Computed values

HfZr3Ta4N4 [I4mm] by DFT (PBEsol) -> V/N 14.1 Å³ per atom
PPdSr [I41md, No. 109] by HSE06 hybrid DFT -> E_form -1.10 eV atom⁻¹
CaInSSe [R3m, No. 160] by HSE06 hybrid DFT (remark: without LO-TO splitting) -> maximum zone-center phonon frequency (no LO-TO splitting) 222 cm^-1
ordered RbCl0.5Br0.5 [P4/mmm, No. 123] by DFT (PBEsol) -> V/N 37.7 Å³ per atom